DFT results

Pd₇Ag intermetallic (Fm-3m), neutral Ag antisite on the Pd site (AgPd) (next to 2 Ag and 10 Pd), 32-atom supercell
functional: PBEsol
density of states within about 0.4 eV of the Fermi energy: 1.324 states/eV per atom

Ta2Nb10Sn3As (Pmmm), Mg substituting for Sn (next to 10 Nb and 2 Ta), 1 in 6
functional: PBEsol
density of states within about 0.4 eV of the Fermi energy: 1.034 states/eV per atom

Li (Im-3m)
functional: WC
density of states within about 0.4 eV of the Fermi energy: 0.469 states/eV per atom

Sn3Ge3Si (Cm), As substituting for Sn (site 5 of 6), 1 in 18
functional: PBEsol
density of states within about 0.4 eV of the Fermi energy: 0.184 states/eV per atom